DFT (r2SCAN) predicts that W2PtAl3 [R-3m, No. 166] has an elastic tensor component C33 of 486.6 GPa, an elastic tensor component C44 of 125.2 GPa, an isotropic Poisson ratio (VRH) of 0.242, an isotropic aggregate V_P of 5.624 km/s, a v_t (polycrystal) of 3.281 km/s and a θ_D from elastic constants of 443.0 K. DFT-PBEsol gives Zr6InC [R-3, No. 148] an elastic tensor component C33 of 185.5 GPa, an elastic tensor component C44 of 41.91 GPa, an isotropic Poisson ratio (VRH) of 0.326, an isotropic aggregate V_P of 4.853 km/s, a v_t (polycrystal) of 2.463 km/s and a θ_D from elastic constants of 301.5 K. GFN1-xTB (tight binding) predicts that Ti2Se3 [R-3] (remark: doubtful: it relaxed to a cell whose proportions differ from the given one's by over 8%) has an elastic tensor component C33 of 91.25 GPa, an elastic tensor component C44 of 44.30 GPa and an isotropic Poisson ratio (VRH) of 0.230. DFT-PBEsol predicts that ScPtAu [I4mm, No. 107] has an elastic tensor component C33 of 242.6 GPa, an elastic tensor component C44 of 63.25 GPa and an isotropic Poisson ratio (VRH) of 0.373. DFT-PBEsol predicts that Ti3Ru2Sn3 [P-62m, No. 189] has an elastic tensor component C33 of 253.2 GPa, an elastic tensor component C44 of 64.28 GPa, an isotropic Poisson ratio (VRH) of 0.300, an isotropic aggregate V_P of 5.271 km/s, a v_t (polycrystal) of 2.817 km/s and a θ_D from elastic constants of 361.7 K. DFT-PBEsol predicts that Ta8Cr [I4/mmm, No. 139] has an elastic tensor component C33 of 311.1 GPa, an elastic tensor component C44 of 67.39 GPa, an isotropic Poisson ratio (VRH) of 0.353, an isotropic aggregate V_P of 4.311 km/s, a v_t (polycrystal) of 2.054 km/s and a θ_D from elastic constants of 267.7 K. DFT-PBEsol predicts that CrRh2 [P63/mmc] has an elastic tensor component C33 of 539.7 GPa, an elastic tensor component C44 of 114.5 GPa, an isotropic Poisson ratio (VRH) of 0.264, an isotropic aggregate V_P of 6.635 km/s, a v_t (polycrystal) of 3.757 km/s and a θ_D from elastic constants of 531.5 K. DFT-PBEsol predicts that Zr3O2 [R-3c, No. 167] has an elastic tensor component C33 of 291.1 GPa, an elastic tensor component C44 of 119.1 GPa, an isotropic Poisson ratio (VRH) of 0.262, an isotropic aggregate V_P of 6.852 km/s, a v_t (polycrystal) of 3.891 km/s and a θ_D from elastic constants of 534.4 K. DFT-PBEsol predicts that GaAlS3 [R3c] has an elastic tensor component C33 of 171.9 GPa, an elastic tensor component C44 of 38.96 GPa, a maximum zone-centre phonon frequency ω_max of the modelled cell of 394.4 cm-1, an isotropic Poisson ratio (VRH) of 0.303, an isotropic aggregate V_P of 6.689 km/s and a v_t (polycrystal) of 3.556 km/s. r2SCAN+D3(BJ) gives Sn3SSe5 [P31m, No. 157] an elastic tensor component C33 of 28.03 GPa, an elastic tensor component C44 of 8.99 GPa and an isotropic Poisson ratio (VRH) of 0.245. DFT-PBEsol gives CsSnSbBr6 [P312, No. 149] an elastic tensor component C33 of 8.91 GPa, an elastic tensor component C44 of 4.57 GPa, an isotropic Poisson ratio (VRH) of 0.391, an isotropic aggregate V_P of 1.886 km/s, a v_t (polycrystal) of 0.799 km/s and a θ_D from elastic constants of 77.27 K. DFT-PBEsol predicts that Ir3Sn4 [R-3m, No. 166] has an elastic tensor component C33 of 245.3 GPa, an elastic tensor component C44 of 83.88 GPa, an isotropic Poisson ratio (VRH) of 0.337, an isotropic aggregate V_P of 4.257 km/s, a v_t (polycrystal) of 2.110 km/s and a θ_D from elastic constants of 259.2 K. DFT (r2SCAN) gives BaRh3Zn2 [P6/mmm, No. 191] an elastic tensor component C33 of 208.6 GPa, an elastic tensor component C44 of 54.57 GPa, an isotropic Poisson ratio (VRH) of 0.319, an isotropic aggregate V_P of 4.556 km/s, a v_t (polycrystal) of 2.349 km/s and a θ_D from elastic constants of 298.4 K. DFT-PBEsol gives LaRhAsF [P4/nmm, No. 129] an elastic tensor component C33 of 158.1 GPa, an elastic tensor component C44 of 72.78 GPa, an isotropic Poisson ratio (VRH) of 0.273, an isotropic aggregate V_P of 5.110 km/s, a v_t (polycrystal) of 2.855 km/s and a θ_D from elastic constants of 366.1 K. DFT-PBEsol gives CaY5Ru4 [P4/mmm, No. 123] an elastic tensor component C33 of 98.28 GPa, an elastic tensor component C44 of 25.62 GPa, an isotropic Poisson ratio (VRH) of 0.298, an isotropic aggregate V_P of 4.203 km/s, a v_t (polycrystal) of 2.256 km/s and a θ_D from elastic constants of 267.2 K. DFT-PBEsol predicts that Ti5S4 [I4/m, No. 87] has an elastic tensor component C33 of 206.6 GPa, an elastic tensor component C44 of 75.12 GPa, an isotropic Poisson ratio (VRH) of 0.276, an isotropic aggregate V_P of 6.471 km/s, a v_t (polycrystal) of 3.601 km/s and a θ_D from elastic constants of 474.9 K. DFT-PBEsol predicts that TaCrGaC [P-3m1, No. 164] has an elastic tensor component C33 of 324.0 GPa, an elastic tensor component C44 of 145.5 GPa, an isotropic Poisson ratio (VRH) of 0.267, an isotropic aggregate V_P of 5.801 km/s, a v_t (polycrystal) of 3.272 km/s and a θ_D from elastic constants of 467.6 K. DFT-PBEsol predicts that Mg3Y3AgZn2 [P-62m, No. 189] has an elastic tensor component C33 of 70.75 GPa, an elastic tensor component C44 of 48.98 GPa, an isotropic Poisson ratio (VRH) of 0.310, an isotropic aggregate V_P of 4.495 km/s, a v_t (polycrystal) of 2.360 km/s and a θ_D from elastic constants of 279.4 K. DFT-PBEsol gives YScPd4Sn2 [R-3m, No. 166] an elastic tensor component C33 of 135.6 GPa, an elastic tensor component C44 of 31.52 GPa, an isotropic Poisson ratio (VRH) of 0.380, an isotropic aggregate V_P of 4.260 km/s, a v_t (polycrystal) of 1.875 km/s and a θ_D from elastic constants of 240.5 K. DFT (r2SCAN) predicts that Ti3Cu2AgS8 [R-3m, No. 166] has an elastic tensor component C33 of 141.1 GPa, an elastic tensor component C44 of 14.09 GPa, a maximum zone-centre phonon frequency ω_max of the modelled cell of 379.2 cm-1, a ΔE_mix vs. R-3m Ti3Cu3S8 and R-3m Ti3Ag3S8 of 4.248 meV/atom, an isotropic Poisson ratio (VRH) of 0.368 and an isotropic aggregate V_P of 5.482 km/s. DFT-PBEsol gives HfAuIn [I4/mmm, No. 139] an elastic tensor component C33 of 159.5 GPa, an elastic tensor component C44 of 33.29 GPa, an isotropic Poisson ratio (VRH) of 0.336, an isotropic aggregate V_P of 3.452 km/s, a v_t (polycrystal) of 1.716 km/s and a θ_D from elastic constants of 206.8 K. DFT-PBEsol gives Sc4IrNi2Cu [R-3m, No. 166] an elastic tensor component C33 of 202.1 GPa, an elastic tensor component C44 of 54.37 GPa and an isotropic Poisson ratio (VRH) of 0.306. DFT-PBEsol predicts that Sc4Co2Au [R-3m, No. 166] has an elastic tensor component C33 of 147.3 GPa, an elastic tensor component C44 of 55.97 GPa, an isotropic Poisson ratio (VRH) of 0.335, an isotropic aggregate V_P of 4.798 km/s, a v_t (polycrystal) of 2.389 km/s and a θ_D from elastic constants of 307.5 K. DFT-PBEsol gives Ti6GaC [R-3, No. 148] an elastic tensor component C33 of 242.3 GPa, an elastic tensor component C44 of 54.80 GPa, an isotropic Poisson ratio (VRH) of 0.306, an isotropic aggregate V_P of 6.333 km/s, a v_t (polycrystal) of 3.347 km/s and a θ_D from elastic constants of 450.7 K.